| crystal | space group | case | expt. | functional | remark | result |
|---|---|---|---|---|---|---|
| CaRbBr₂I | Pmma | lattice fixed to that of CsCaBr₂I | - | MACE-MPA-0 (machine-learned potential) | - | lowest optical phonon at the zone centre (negative if imaginary) -29.77 cm⁻¹ |
| Hg₅Se₂Te₃ | I-4m2 | - | - | RPBE | - | lowest optical phonon at the zone centre (negative if imaginary) 20.42 cm⁻¹ |
| IrO₂ | - | 2D sheet, strained +1% along both in-plane axes | - | MACE-MPA-0 (machine-learned potential) | - | lowest optical phonon at the zone centre (negative if imaginary) 379.2 cm⁻¹ |
| InBP₂ | P-4m2 | - | - | revPBE | - | lowest optical phonon at the zone centre (negative if imaginary) 117.6 cm⁻¹ |
| InAuLi₂ | F-43m | pressurized to 5 GPa | - | r²SCAN | doubtful | lowest optical phonon at the zone centre (negative if imaginary) 136.0 cm⁻¹ |
| ZnFeTe₂ | R3m | - | - | SevenNet-0 (machine-learned potential) | not the ground state | lowest optical phonon at the zone centre (negative if imaginary) 39.52 cm⁻¹ |
| SnZnCu₂Se₄ | I-42m | under biaxial strain of +1.5% in the (100) plane, other dimensions fixed | - | GGA-PBE | - | lowest optical phonon at the zone centre (negative if imaginary) 59.46 cm⁻¹ |
| AlGaAs₂ | P3m1 | -1% equibiaxial strain in (0001) | - | GGA-PBEsol | - | lowest optical phonon at the zone centre (negative if imaginary) 59.06 cm⁻¹ |
| HgCsSe | Cmcm | - | - | MACE-MPA-0 (machine-learned potential) | doubtful: it relaxed to a cell whose proportions differ from the given one's by over 8% | lowest optical phonon at the zone centre (negative if imaginary) -101.5 cm⁻¹ |
| GaInN₂ | P3m1 | - | - | PET-OMat-S (machine-learned potential) | - | lowest optical phonon at the zone centre (negative if imaginary) 111.1 cm⁻¹ |
| InVC2 | R3m | - | - | GGA-PBE | - | lowest optical phonon at the zone centre (negative if imaginary) 130.3 cm⁻¹ |
| ZnCdSi₂O₆ | R3 | - | - | MACE-MPA-0 (machine-learned potential) | - | lowest optical phonon at the zone centre (negative if imaginary) 82.88 cm⁻¹ |
| WO3 | Cmcm | -2% uniaxial strain along [100] | - | r²SCAN | - | lowest optical phonon at the zone centre (negative if imaginary) -44.50 cm⁻¹ |
| InSc₄N₅ | R-3m | - | - | GGA-PBE | - | lowest optical phonon at the zone centre (negative if imaginary) 94.56 cm⁻¹ |
| MoW₃Ge₂Si₆ | C2/m | - | - | PET-OMat-S (machine-learned potential) | - | lowest optical phonon at the zone centre (negative if imaginary) 99.45 cm⁻¹ |
| ZrTaAlC | P-3m1 | - | - | PET-OMat-S (machine-learned potential) | - | lowest optical phonon at the zone centre (negative if imaginary) 63.97 cm⁻¹ |
| wurtzite GaAs | P63mc | - | - | GGA-PBEsol | - | lowest optical phonon at the zone centre (negative if imaginary) 55.90 cm⁻¹ |
| HgZnSe2 | P3m1 | -1% uniaxial strain along [0001] | - | GGA-PBEsol | - | lowest optical phonon at the zone centre (negative if imaginary) 26.40 cm⁻¹ |
| NbZrO₄ | Pmc2₁ | - | - | MACE-MPA-0 (machine-learned potential) | - | lowest optical phonon at the zone centre (negative if imaginary) 77.53 cm⁻¹ |
| Sr2Zn3As2O2 | I4/mmm | - | - | SevenNet-0 (machine-learned potential) | - | lowest optical phonon at the zone centre (negative if imaginary) 34.43 cm⁻¹ |
| Sn₂ZnNi | P-3m1 | - | - | SevenNet-l3i5 (machine-learned potential) | - | lowest optical phonon at the zone centre (negative if imaginary) 88.40 cm⁻¹ |
| Ge3Si | P-6m2 | +2% uniaxial strain along [0001] | - | GGA-PBEsol | - | lowest optical phonon at the zone centre (negative if imaginary) 50.85 cm⁻¹ |
| Ba₂Ag₂PBi | P-6m2 | - | - | PBE+D3 | - | lowest optical phonon at the zone centre (negative if imaginary) 19.86 cm⁻¹ |
| Al₂SeS | P-6m2 | - | - | PBE+D3(BJ) | - | lowest optical phonon at the zone centre (negative if imaginary) 24.62 cm⁻¹; mean electronic relative permittivity 6.416 |
| HfZr | P-6m2 | -1.5% biaxial strain in the (0001) plane | - | PET-OMat-S (machine-learned potential) | - | lowest optical phonon at the zone centre (negative if imaginary) 70.58 cm⁻¹ |
| alpha-KHF2 | I4/mcm | -0.75% uniaxial strain along [110] | unstrained KHF2 (I4/mcm): refractive index = 1.327 (at 589 nm, least principal value) | GGA-PBEsol | - | lowest optical phonon at the zone centre (negative if imaginary) 100.9 cm⁻¹; mean electronic relative permittivity 1.942; long-wavelength refractive index (mean over directions) 1.393 |
| Gd₂SiWO₈ | I-4 | - | - | PET-OMat-S (machine-learned potential) | - | lowest optical phonon at the zone centre (negative if imaginary) -43.64 cm⁻¹ |
| BiRbO₃ | Pm-3m | - | - | GGA-PBEsol | - | lowest optical phonon at the zone centre (negative if imaginary) 106.1 cm⁻¹ |
| ZrBrCl | P4/nmm | lattice fixed to that of TiBrCl | - | PET-OMat-S (machine-learned potential) | - | lowest optical phonon at the zone centre (negative if imaginary) 115.8 cm⁻¹ |
| InAl₃As₄ | P-43m | uniaxial [110] strain of -1% | - | GGA-PBE | - | lowest optical phonon at the zone centre (negative if imaginary) 67.67 cm⁻¹ |
| CuRb₅Se₃ | P-62m | - | - | GGA-PBE | - | lowest optical phonon at the zone centre (negative if imaginary) 24.89 cm⁻¹ |
| GaIn₂Sb₃ | I-4m2 | - | - | PBE+D3(BJ) | - | lowest optical phonon at the zone centre (negative if imaginary) 14.60 cm⁻¹ |